{"formula": "CaMg3Al8", "sg": "P3m1, No. 156", "xc": "BEEF-vdW", "density of states N(E) averaged over approximately E_F ± 0.4 eV [states/eV per atom]": 0.435}
{"formula": "LaScCu4", "sg": "Cmmm", "case": "Fe substituting for Cu, 1 in 16", "xc": "DFT-r2SCAN", "density of states N(E) averaged over approximately E_F ± 0.4 eV [states/eV per atom]": 0.704, "DOS spin polarization near E_F [%]": -10.18, "cell spin magnetic moment [Bohr magnetons]": 1.844, "maximum atom-resolved spin moment [Bohr magnetons]": 2.814}
{"formula": "Sc4FeRh3", "sg": "I4/mmm", "xc": "DFT-HSE06", "density of states N(E) averaged over approximately E_F ± 0.4 eV [states/eV per atom]": 0.302}
{"formula": "LaScZn4", "sg": "F-43m, No. 216", "case": "neutral Zn vacancy defect, 24-atom simulation cell", "xc": "rev-vdW-DF2", "density of states N(E) averaged over approximately E_F ± 0.4 eV [states/eV per atom]": 0.774}
{"formula": "BaAu3Si", "sg": "I4mm, No. 107", "case": "neutral interstitial C, 25-atom simulation cell", "xc": "vdW-DF-C09", "density of states N(E) averaged over approximately E_F ± 0.4 eV [states/eV per atom]": 0.396}
{"formula": "Hf2Mn3Ge", "sg": "P63/mmc", "xc": "PBEsol+SOC", "density of states N(E) averaged over approximately E_F ± 0.4 eV [states/eV per atom]": 1.081, "maximum atom-resolved spin moment [Bohr magnetons]": 0.442, "largest orbital moment magnitude on any atom [Bohr magnetons]": 0.006}
{"formula": "InAu3Sn", "sg": "Pmmn, No. 59", "xc": "DFT-r2SCAN", "density of states N(E) averaged over approximately E_F ± 0.4 eV [states/eV per atom]": 0.361}
{"formula": "Ta4CoP", "sg": "I422, No. 97", "case": "substitutional As on the P site, 1 of 4 replaced", "xc": "r²SCAN-L", "density of states N(E) averaged over approximately E_F ± 0.4 eV [states/eV per atom]": 0.631}
{"formula": "TaMoGe2Si2", "sg": "Amm2, No. 38", "xc": "BLYP", "density of states N(E) averaged over approximately E_F ± 0.4 eV [states/eV per atom]": 0.298}
{"formula": "Nb3Mo", "sg": "P4/mmm, No. 123", "case": "neutral Mo vacancy defect, 32-atom simulation cell", "xc": "rev-vdW-DF2", "density of states N(E) averaged over approximately E_F ± 0.4 eV [states/eV per atom]": 1.126}
{"formula": "Y2NiAl4Si2", "sg": "I4/mmm, No. 139", "case": "neutral antisite Ni on the Si sublattice, 36-atom simulation cell", "xc": "TM", "density of states N(E) averaged over approximately E_F ± 0.4 eV [states/eV per atom]": 0.359}
{"formula": "VMoIr6", "sg": "P-6m2", "case": "neutral Ir vacancy (site 2 of 2), 24-atom cell", "xc": "DFT-HSE06", "density of states N(E) averaged over approximately E_F ± 0.4 eV [states/eV per atom]": 0.387}
{"formula": "MgTiPtPd", "sg": "F-43m, No. 216", "case": "neutral Pt vacancy defect, 32-atom simulation cell", "xc": "TM", "density of states N(E) averaged over approximately E_F ± 0.4 eV [states/eV per atom]": 0.740}
{"formula": "Pt2Ni4Al5Ga", "sg": "I4mm", "case": "close pair", "xc": "DFT-r2SCAN", "density of states N(E) averaged over approximately E_F ± 0.4 eV [states/eV per atom]": 0.392, "energy of the pair relative to the two isolated defects [eV]": 0.167}
{"formula": "PdCu2In", "sg": "P4/mmm, No. 123", "case": "neutral Cu vacancy defect, 32-atom simulation cell", "xc": "DFT-r2SCAN", "density of states N(E) averaged over approximately E_F ± 0.4 eV [states/eV per atom]": 0.340}
{"formula": "Ti10Ga3As3", "sg": "P-62m", "case": "V substituting for Ti (next to 2 As, 3 Ga and 10 Ti), 1 in 20", "xc": "HSE12", "remark": "doubtful: the cells may be in different spin or electronic states, so their differences needn't come from the stated change", "density of states N(E) averaged over approximately E_F ± 0.4 eV [states/eV per atom]": 0.340}